Relaxed structures from a DFT study of the ligand transfer Cl* + Htfac → tfac* + HCl (tfac = trifluoroacetylacetonate), which hands tfac to a top Hf atom (originally bonded to 4 O and 3 Cl) on chlorinated monoclinic HfO2(-111), with 9.2 Cl per nm²

They can include metastable forms and reference structures, such as a clean host or a free molecule. Learned potentials proposed many of the starting structures, and made any amorphous part.

A slab (C5Cl24F3H5Hf36O62), relaxed in r2SCAN+rVV10 with the first 42 atoms held:
135
Lattice="11.8704 0 0 -4.9449 11.0328 0 0 0 30" pbc="T T F"
Cl 4.511 2.11 6
Cl -1.092 5.788 6.001
Cl 5.171 9.465 6
Cl -0.351 2.509 6.469
Cl 5.913 6.187 6.468
Cl 0.31 9.863 6.469
Cl 7.944 3.608 6.684
Cl 2.34 7.286 6.684
Cl -3.265 10.963 6.684
Cl 7.888 0.628 6.99
Cl 2.283 4.305 6.99
Cl -3.322 7.982 6.99
O 10.39 0.469 8.192
Hf 9.594 2.335 8.177
O 4.785 4.146 8.191
Hf 3.989 6.012 8.177
O -0.821 7.824 8.192
Hf -1.616 9.69 8.177
Hf 3.752 2.41 8.281
Hf -1.853 6.087 8.281
Hf 4.413 9.765 8.281
O 4.139 0.48 8.472
O -1.466 4.158 8.473
O 4.799 7.835 8.473
Hf 6.124 0.074 8.667
Hf 0.519 3.752 8.666
Hf 6.784 7.429 8.666
O 1.78 2.051 8.759
O 8.045 5.729 8.76
O 2.44 9.406 8.759
Hf 0.452 0.42 8.874
Hf 6.717 4.098 8.874
Hf 1.112 7.775 8.874
O 5.896 2.092 9.122
O 0.29 5.77 9.121
O 6.556 9.447 9.121
O -0.585 2.196 9.509
O 5.681 5.873 9.509
O 0.076 9.551 9.509
O 8.383 2.891 9.671
O 2.777 6.569 9.671
O -2.828 10.246 9.671
O 3.76 2.921 10.389
O -1.845 6.598 10.388
O 4.42 10.276 10.388
O 6.625 0.19 10.747
O 1.019 3.868 10.748
O 7.284 7.544 10.748
O 0.229 0.29 10.985
O 6.495 3.966 10.986
O 0.89 7.644 10.986
Hf 5.439 2.032 11.283
Hf -0.167 5.71 11.284
Hf 6.098 9.387 11.284
O 4.193 0.41 11.449
O -1.413 4.086 11.451
O 4.852 7.764 11.451
Hf -0.273 2.315 11.623
Hf 5.991 5.993 11.624
Hf 0.388 9.671 11.623
Hf 8.528 3.476 11.667
Hf 2.922 7.155 11.668
Hf -2.683 10.835 11.666
O 9.672 1.69 11.829
O 4.066 5.369 11.828
O -1.538 9.047 11.825
Hf 8.43 0.06 11.982
Hf 2.822 3.74 11.982
Hf -2.781 7.418 11.979
O 1.755 1.821 12.296
O 8.02 5.496 12.295
O 2.415 9.174 12.297
O 7.238 1.907 12.518
O 1.633 5.586 12.517
O -3.971 9.265 12.512
O 4.499 2.847 12.883
O -1.108 6.521 12.883
O 5.155 10.194 12.884
O -0.122 2.905 13.643
O 6.139 6.578 13.645
O 0.538 10.259 13.643
O -2.362 10.942 13.745
O 8.844 3.584 13.751
O 3.24 7.262 13.753
O 7.976 0 14.148
O 2.37 3.679 14.146
O -3.235 7.356 14.14
Hf 1.548 1.675 14.415
Hf 7.813 5.355 14.408
Hf 2.204 9.032 14.414
O 0.206 0.061 14.498
O 6.474 3.736 14.509
O 0.866 7.412 14.507
Hf 7.732 2.021 14.571
Hf 2.125 5.7 14.575
Hf -3.475 9.38 14.566
O 9.716 1.621 14.812
O 4.11 5.299 14.817
O -1.491 8.976 14.801
Hf 4.502 3.369 14.984
Hf -1.108 7.046 14.988
Hf 5.161 10.723 14.993
O 3.469 1.63 15.108
Hf -1.352 3.442 15.138
O -2.141 5.304 15.111
Hf 4.908 7.123 15.141
O 4.118 8.985 15.122
Hf -0.695 10.798 15.139
Cl 6.648 8.815 16.241
Cl 5.987 1.467 16.268
Cl 0.374 5.151 16.271
Cl 0.314 2.169 16.607
Cl 6.581 5.843 16.61
Cl 0.967 9.519 16.61
Cl 8.592 3.259 16.816
Cl 2.977 6.932 16.81
Cl -2.632 10.621 16.786
Cl 3.771 3.651 17.29
Cl -1.861 7.343 17.279
Cl 4.466 11.019 17.294
H 4.822 5.54 19.026
H 5.868 8.952 19.029
O 5.245 8.158 19.095
O 7.306 9.608 19.294
C 5.906 7.218 19.739
F -1.922 9.742 19.762
C 7.83 8.658 19.9
C 5.133 5.979 19.978
C 7.207 7.412 20.148
H 5.711 5.248 20.538
H 4.218 6.222 20.523
C -2.641 8.896 20.499
F -1.943 7.758 20.633
H 7.731 6.629 20.673
F -2.776 9.434 21.728

A slab (C5Cl24F3H5Hf36O62), relaxed in r2SCAN+rVV10 with the first 42 atoms held:
135
Lattice="11.8704 0 0 -4.9449 11.0328 0 0 0 30" pbc="T T F"
Cl 4.511 2.11 6
Cl -1.092 5.788 6.001
Cl 5.171 9.465 6
Cl -0.351 2.509 6.469
Cl 5.913 6.187 6.468
Cl 0.31 9.863 6.469
Cl 7.944 3.608 6.684
Cl 2.34 7.286 6.684
Cl -3.265 10.963 6.684
Cl 7.888 0.628 6.99
Cl 2.283 4.305 6.99
Cl -3.322 7.982 6.99
O 10.39 0.469 8.192
Hf 9.594 2.335 8.177
O 4.785 4.146 8.191
Hf 3.989 6.012 8.177
O -0.821 7.824 8.192
Hf -1.616 9.69 8.177
Hf 3.752 2.41 8.281
Hf -1.853 6.087 8.281
Hf 4.413 9.765 8.281
O 4.139 0.48 8.472
O -1.466 4.158 8.473
O 4.799 7.835 8.473
Hf 6.124 0.074 8.667
Hf 0.519 3.752 8.666
Hf 6.784 7.429 8.666
O 1.78 2.051 8.759
O 8.045 5.729 8.76
O 2.44 9.406 8.759
Hf 0.452 0.42 8.874
Hf 6.717 4.098 8.874
Hf 1.112 7.775 8.874
O 5.896 2.092 9.122
O 0.29 5.77 9.121
O 6.556 9.447 9.121
O -0.585 2.196 9.509
O 5.681 5.873 9.509
O 0.076 9.551 9.509
O 8.383 2.891 9.671
O 2.777 6.569 9.671
O -2.828 10.246 9.671
O 3.76 2.921 10.388
O -1.845 6.599 10.388
O 4.42 10.276 10.387
O 6.624 0.19 10.747
O 1.019 3.867 10.747
O 7.284 7.546 10.746
O 0.23 0.289 10.985
O 6.495 3.966 10.986
O 0.889 7.644 10.986
Hf 5.438 2.033 11.284
Hf -0.166 5.709 11.283
Hf 6.099 9.387 11.281
O 4.852 7.765 11.45
O 4.192 0.408 11.451
O -1.413 4.087 11.451
Hf -0.273 2.315 11.622
Hf 5.992 5.993 11.623
Hf 0.388 9.67 11.624
Hf 8.527 3.477 11.667
Hf 2.922 7.155 11.668
Hf -2.682 10.832 11.668
O 9.672 1.691 11.826
O 4.067 5.369 11.828
O -1.538 9.046 11.831
Hf 8.426 0.062 11.98
Hf 2.825 3.739 11.982
Hf -2.782 7.416 11.98
O 1.756 1.818 12.295
O 8.019 5.499 12.294
O 2.414 9.175 12.297
O 7.238 1.908 12.517
O 1.634 5.585 12.515
O -3.972 9.264 12.517
O 4.496 2.842 12.884
O -1.109 6.521 12.883
O 5.157 10.198 12.88
O -0.119 2.907 13.64
O 6.142 6.586 13.642
O 0.536 10.259 13.645
O 8.843 3.587 13.75
O 3.241 7.263 13.75
O -2.362 10.939 13.753
O 7.976 -0.001 14.142
O 2.372 3.677 14.146
O -3.234 7.358 14.145
Hf 1.551 1.678 14.411
Hf 7.811 5.356 14.412
Hf 2.208 9.031 14.418
O 0.21 0.059 14.504
O 6.474 3.734 14.509
O 0.866 7.412 14.501
Hf 7.732 2.021 14.573
Hf 2.128 5.699 14.572
Hf -3.477 9.379 14.571
O 9.719 1.624 14.794
O 4.115 5.298 14.803
O -1.494 8.978 14.82
Hf 4.502 3.367 14.994
Hf -1.105 7.046 14.987
Hf 5.161 10.725 14.974
O 3.465 1.626 15.119
Hf -1.354 3.444 15.132
O -2.142 5.308 15.111
Hf 4.913 7.117 15.141
O 4.127 8.983 15.116
Hf -0.688 10.796 15.145
Cl 5.988 1.47 16.273
Cl 0.375 5.144 16.263
Cl 6.642 8.832 16.268
Cl 0.313 2.166 16.604
Cl 6.589 5.849 16.601
Cl 0.98 9.525 16.61
Cl 8.596 3.26 16.81
Cl 2.962 6.931 16.788
Cl -2.621 10.614 16.82
Cl 9.368 0.017 17.26
Cl 3.78 3.673 17.286
Cl -1.829 7.333 17.292
H 7.823 8.226 19.003
O 5.297 7.487 19.199
H 4.306 7.716 19.191
O 3.121 8.678 19.49
F 6.897 0.043 19.644
C 5.886 8.482 19.829
C 7.352 8.34 19.982
C 3.767 9.592 20.03
C 5.158 9.561 20.28
H 7.574 7.426 20.539
H -4.085 9.194 20.496
C 2.964 10.827 20.478
F 8.668 0.898 20.552
H 5.653 10.39 20.762
F 2.447 10.607 21.702

A slab (C5Cl24F3H5Hf36O62), relaxed in r2SCAN+rVV10 with the first 42 atoms held:
135
Lattice="11.8704 0 0 -4.9449 11.0328 0 0 0 30" pbc="T T F"
Cl 4.511 2.11 6
Cl -1.092 5.788 6.001
Cl 5.171 9.465 6
Cl -0.351 2.509 6.469
Cl 5.913 6.187 6.468
Cl 0.31 9.863 6.469
Cl 7.944 3.608 6.684
Cl 2.34 7.286 6.684
Cl -3.265 10.963 6.684
Cl 7.888 0.628 6.99
Cl 2.283 4.305 6.99
Cl -3.322 7.982 6.99
O 10.39 0.469 8.192
Hf 9.594 2.335 8.177
O 4.785 4.146 8.191
Hf 3.989 6.012 8.177
O -0.821 7.824 8.192
Hf -1.616 9.69 8.177
Hf 3.752 2.41 8.281
Hf -1.853 6.087 8.281
Hf 4.413 9.765 8.281
O 4.139 0.48 8.472
O -1.466 4.158 8.473
O 4.799 7.835 8.473
Hf 6.124 0.074 8.667
Hf 0.519 3.752 8.666
Hf 6.784 7.429 8.666
O 1.78 2.051 8.759
O 8.045 5.729 8.76
O 2.44 9.406 8.759
Hf 0.452 0.42 8.874
Hf 6.717 4.098 8.874
Hf 1.112 7.775 8.874
O 5.896 2.092 9.122
O 0.29 5.77 9.121
O 6.556 9.447 9.121
O -0.585 2.196 9.509
O 5.681 5.873 9.509
O 0.076 9.551 9.509
O 8.383 2.891 9.671
O 2.777 6.569 9.671
O -2.828 10.246 9.671
O 3.76 2.921 10.388
O -1.846 6.599 10.388
O 4.421 10.276 10.388
O 6.625 0.19 10.747
O 1.018 3.867 10.747
O 7.284 7.546 10.747
O 0.229 0.289 10.985
O 6.495 3.967 10.986
O 0.889 7.644 10.985
Hf 5.439 2.033 11.284
Hf -0.167 5.71 11.283
Hf 6.1 9.386 11.282
O 4.192 0.409 11.449
O 4.852 7.764 11.45
O -1.414 4.086 11.45
Hf -0.273 2.315 11.622
Hf 5.992 5.994 11.625
Hf 0.387 9.669 11.622
Hf 8.527 3.478 11.668
Hf 2.923 7.155 11.667
Hf -2.682 10.833 11.666
O 9.672 1.691 11.829
O 4.067 5.369 11.83
O -1.538 9.047 11.828
Hf 8.427 0.062 11.98
Hf 2.824 3.739 11.98
Hf -2.781 7.416 11.982
O 1.755 1.82 12.294
O 8.017 5.499 12.298
O 2.416 9.174 12.294
O 7.238 1.908 12.518
O 1.634 5.586 12.512
O -3.972 9.264 12.514
O 4.498 2.843 12.884
O -1.11 6.519 12.882
O 5.155 10.194 12.885
O -0.12 2.909 13.64
O 6.137 6.584 13.648
O 0.539 10.26 13.64
O -2.363 10.943 13.748
O 8.843 3.586 13.752
O 3.243 7.264 13.751
O 2.373 3.679 14.144
O -3.236 7.358 14.146
O 3.032 11.031 14.142
Hf 1.549 1.678 14.411
Hf 7.809 5.358 14.416
Hf 2.207 9.03 14.412
O 0.209 0.063 14.496
O 6.473 3.734 14.513
O 0.866 7.413 14.501
Hf 7.734 2.02 14.572
Hf 2.127 5.7 14.567
Hf -3.478 9.38 14.568
O 9.719 1.622 14.802
O 4.112 5.3 14.816
O -1.494 8.977 14.803
Hf 4.5 3.37 14.992
Hf -1.106 7.047 14.991
Hf 5.16 10.72 14.98
O 3.463 1.63 15.117
Hf -1.354 3.444 15.132
O -2.143 5.308 15.113
O 4.119 8.981 15.129
Hf -0.693 10.798 15.134
Hf 4.913 7.12 15.154
Cl 5.987 1.464 16.265
Cl 0.378 5.131 16.257
Cl 6.643 8.844 16.258
Cl 0.305 2.155 16.607
Cl 6.594 5.865 16.61
Cl 0.971 9.521 16.605
Cl 8.591 3.265 16.811
Cl 2.952 6.916 16.793
Cl -2.612 10.611 16.809
Cl 9.336 0.014 17.267
Cl 3.802 3.661 17.297
Cl -1.801 7.34 17.289
O 5.048 8.114 18.935
H 3.457 8.329 19.071
F 7.644 8.279 19.342
F -4.63 10.408 19.321
O 2.674 8.812 19.481
C 5.406 8.979 19.752
C 6.916 9.238 19.906
H 6.605 0.115 20.215
C 3.178 9.69 20.316
C 4.537 9.79 20.515
C 2.173 10.555 20.977
F 7.269 9.328 21.201
H 4.934 10.525 21.199
H 1.414 9.938 21.462
H 7.576 0.188 21.702

A slab (C5Cl23F3H4Hf36O62), relaxed in r2SCAN+rVV10 with the first 42 atoms held:
133
Lattice="11.8704 0 0 -4.9449 11.0328 0 0 0 30" pbc="T T F"
Cl 4.511 2.11 6
Cl -1.092 5.788 6.001
Cl 5.171 9.465 6
Cl -0.351 2.509 6.469
Cl 5.913 6.187 6.468
Cl 0.31 9.863 6.469
Cl 7.944 3.608 6.684
Cl 2.34 7.286 6.684
Cl -3.265 10.963 6.684
Cl 7.888 0.628 6.99
Cl 2.283 4.305 6.99
Cl -3.322 7.982 6.99
O 10.39 0.469 8.192
Hf 9.594 2.335 8.177
O 4.785 4.146 8.191
Hf 3.989 6.012 8.177
O -0.821 7.824 8.192
Hf -1.616 9.69 8.177
Hf 3.752 2.41 8.281
Hf -1.853 6.087 8.281
Hf 4.413 9.765 8.281
O 4.139 0.48 8.472
O -1.466 4.158 8.473
O 4.799 7.835 8.473
Hf 6.124 0.074 8.667
Hf 0.519 3.752 8.666
Hf 6.784 7.429 8.666
O 1.78 2.051 8.759
O 8.045 5.729 8.76
O 2.44 9.406 8.759
Hf 0.452 0.42 8.874
Hf 6.717 4.098 8.874
Hf 1.112 7.775 8.874
O 5.896 2.092 9.122
O 0.29 5.77 9.121
O 6.556 9.447 9.121
O -0.585 2.196 9.509
O 5.681 5.873 9.509
O 0.076 9.551 9.509
O 8.383 2.891 9.671
O 2.777 6.569 9.671
O -2.828 10.246 9.671
O 3.77 2.915 10.388
O -1.846 6.618 10.362
O 4.418 10.268 10.395
O 6.632 0.187 10.749
O 1.016 3.859 10.735
O 7.274 7.56 10.754
O 0.229 0.292 10.98
O 6.486 3.957 10.995
O 0.893 7.656 10.984
Hf 5.456 2.025 11.281
Hf -0.176 5.712 11.261
Hf 6.103 9.392 11.281
O 4.2 0.412 11.443
O -1.418 4.083 11.438
O 4.858 7.763 11.463
Hf -0.28 2.311 11.617
Hf 0.397 9.67 11.642
Hf 8.526 3.469 11.659
Hf 5.978 6.005 11.667
Hf 2.925 7.172 11.677
Hf -2.673 10.847 11.654
O 9.669 1.684 11.817
O -1.533 9.061 11.842
O 4.063 5.361 11.857
Hf 8.432 0.044 11.997
Hf 2.815 3.736 11.953
Hf -2.782 7.432 11.951
O 8.019 5.509 12.246
O 1.757 1.826 12.278
O 2.421 9.176 12.321
O 7.242 1.884 12.531
O 1.62 5.585 12.459
O -3.96 9.295 12.505
O -1.137 6.504 12.842
O 4.503 2.823 12.9
O 5.165 10.195 12.889
O -0.111 2.901 13.636
O 8.848 3.563 13.739
O 6.089 6.511 13.739
O 0.543 10.294 13.651
O 3.24 7.243 13.75
O -2.339 11.006 13.757
O 2.392 3.696 14.104
O -3.221 7.378 14.105
O 3.042 10.994 14.183
Hf 1.55 1.705 14.401
Hf 7.83 5.36 14.356
O 0.793 7.452 14.359
O 0.224 0.076 14.496
O 6.485 3.731 14.508
Hf 2.079 5.731 14.488
Hf 2.222 8.998 14.46
Hf -3.469 9.404 14.547
Hf 7.751 1.997 14.573
O 9.733 1.588 14.779
O -1.501 9.013 14.814
Hf 4.518 3.392 14.943
Hf -1.126 7.068 14.94
O 4.023 5.309 14.991
Hf 5.177 10.685 14.993
Hf -1.363 3.432 15.123
O -2.118 5.299 15.071
O 4.18 8.916 15.141
Hf -0.699 10.846 15.131
O 3.422 1.707 15.266
Hf 4.923 7.052 15.408
Cl 0.378 5.061 16.183
Cl 5.988 1.509 16.267
Cl 6.727 8.858 16.276
Cl 0.318 2.126 16.615
Cl 7.086 5.863 16.576
Cl 2.504 7.121 16.605
Cl 0.898 9.611 16.613
Cl 8.683 3.156 16.848
Cl -2.581 10.597 16.85
O 4.433 3.897 17.004
Cl -1.633 7.322 17.294
Cl 4.431 10.967 17.29
O 4.907 6.856 17.528
H 2.883 2.256 18.222
C 4.187 3.935 18.248
C 4.769 6.355 18.674
H 4.453 1.957 18.949
C 3.644 2.69 18.873
C 4.421 5.065 19.057
F 6.079 8.102 19.566
F 3.925 8.271 19.748
C 4.954 7.412 19.777
H 3.235 2.861 19.866
H 4.275 4.922 20.117
F 5.016 6.886 21.008
